DFT results

According to r2SCAN+SOC, Cu2Pt in Cmcm has a volume per atom of 13 Å3/atom. According to DFT-HSE06, Sc2Ru2Al in Immm has a ΔHf of -0.6 eV/atom. At the DFT-HSE06 level, Sr2Pd3In in R-3m (on the lattice of Ca2Pd3In) (remark: without LO-TO splitting) shows an ω_max(Γ) of 235 cm⁻¹. At the DFT-PBEsol level, Ca2La4Sn2AsN in I4/mmm (remark: without LO-TO splitting) shows an ω_max(Γ) of 368 cm⁻¹.